Computed values

Within r²SCAN, Ru-doped Cu Σ5 (210)[001] symmetric tilt grain boundary (fcc) (Cu-site substitution, d = 2.6 Å from the GB plane, GB area per solute 0.86 nm²) (remark: this method missed its lab check) is found to have a ΔE_seg (bulk Cu substitutional reference, negative = exothermic segregation) of 0.06 eV.